DFT results

Q: What does r2SCAN on HSE06 geometries give for substitutional Bi complexed with substitutional P in diamond-cubic germanium (Fd-3m, #227) (S = 1/2 center of roughly Cs symmetry in charge state +1, lattice constants from experiment) (remark: this charge is never the stable one)?
A: The total bismuth spin population is 0.11 electrons, the total germanium spin population is 0.66 electrons and the total phosphorus spin population is 0.23 electrons.

Q: What does DD-PBE0 on HSE06 geometries give for Bi on Y's site in cubic Y2O3 (Ia-3) (charge -1, spin 1/2, on the Y site with 6 O at a mean 2.28 Å, about C3 symmetry) (remark: this charge is never the stable one)?
A: The total bismuth spin population is 0.46 electrons, the total oxygen spin population is 0.44 electrons and the total yttrium spin population is 0.10 electrons.